First-principles data

| formula | space group | case | functional | remark | EA [eV] | expt. |
|---|---|---|---|---|---|---|
| S1 Se1 W1 | P$\bar{3}$m1, No. 164 | free-standing 2D crystal, 3L | DFT (PBEsol) | doubtful | 4.22 | - |
| I4 Nb1 S2 Se2 Ta1 | - | free-standing 2D crystal | DFT (PBEsol) | - | 3.71 | - |
| Al1 Ga1 N2 | - | film with its surfaces parallel to the (110) planes, approximately 8 Å thick, {100} in cubic notation | HSE06 hybrid DFT | - | 2.67 | - |
| Ca$_2$SnO$_4$ (calcium orthostannate) | Pbam, No. 55 | (100) slab, film 8.6 angstroms in thickness | PBE+rVV10L | - | 4.06 | - |
| BaSrNF | R3m | (11-20) surface, 3.8 Å film | DFT (PBEsol) | - | 1.45 | - |
| H1 Si3 | - | free-standing 2D crystal, H → Br in the outermost H layer | DFT (PBE) | - | 4.46 | - |
| Al2 Se1 Te1 | R3m, No. 160 | free-standing 2D crystal, 4L | PBE+D3(BJ) | doubtful | 3.68 | - |
| MgZnSe2 | - | (11-20) film, about 8 Å thick | HSE06@PBE | - | 3.32 | - |
| Mg2 O3 Zn1 | - | film with its surfaces parallel to the (001) planes, approximately 9 Å thick, {110} in cubic notation | DFT-LDA | - | 3.24 | - |
| (110) Co1 Cs3 F6 surface | Fm$\bar{3}$m, No. 225 | film 10.2 angstroms in thickness | r2SCAN meta-GGA | not the ground state; doubtful: the run may have ended in a false, metastable or unconverged electronic or spin state | 4.40 | - |
| (100) Ga1 In1 P2 surface | Pmn2$_1$, No. 31 | film 8.0 angstroms in thickness | HSE06@PBE | - | 3.76 | - |
| (110) rock-salt barium sulphide surface | - | film 4.4 angstroms in thickness | WC | - | 1.40 | BaS (cubic, Fm-3m): electron affinity 0.84 eV (800 K) |